First-principles data

Formula & Case & Method & Remark & Result \\
\hline
O-vacancy defect near the interface of an amorphous La₂O₃ film on amorphous HfO₂ & layer: amorphous HfO₂, distance from interface 1: 0.5 Å, bonded atoms: 2 Hf + 2 La & HSE06 & one site in one model; this method missed its lab check & Fermi contact coupling of 177Hf at the atom carrying the most spin, charge state +1 205.4 MHz \\
V_O + H near the interface of a-HfO₂ on a-SiO₂ & z = 2.7 Å into amorphous HfO₂, with z = 0 at interface 1 & HSE06 & one site in one model; this method missed its lab check & Fermi contact coupling of 177Hf at the atom carrying the most spin, charge state 0 17.5 MHz \\